Calculated properties

| compound | system | theory | remark | avg. phonon-defect scattering rate (ΔM only, f = 2 THz) [ns⁻¹] | avg. phonon-defect scattering rate (ΔM only, f = 3 THz) [ns⁻¹] | avg. phonon-defect scattering rate (ΔM only, f = 4 THz) [ns⁻¹] | avg. phonon-defect scattering rate (ΔM only, f = 6 THz) [ns⁻¹] | avg. phonon-defect scattering rate (ΔM only, f = 8 THz) [ns⁻¹] | avg. phonon-defect scattering rate (ΔM only, f = 12 THz) [ns⁻¹] |
|---|---|---|---|---|---|---|---|---|---|
| 4H-CSi | Rh substitutional on Si, 4H polytype, hexagonal (h) Si site, charge +1, no free-carrier scattering, 1e20 defects/cm³ | r²SCAN + T-matrix and Boltzmann transport | this method missed its lab check on dopants that give free carriers | 0.63 | 4.5 | 26 | 360 | 89 | 63 |